Q: What does r²SCAN+rVV10 give for the band of the symmetric C-H stretch of CH3 bonded to Al and Rh (one mode per cell) at the reacting site before the step Cl* + AlMe2* → AlMe2Cl (earlier: AlMe2Cl monomer dissociates at its bond to Cl) on clean Rh(111) (cell area 1.0 nm²) (remark: not checked against measurements)?
A: The per-cell infrared absorption intensity for light polarized normal to the surface is 2.7 km/mol.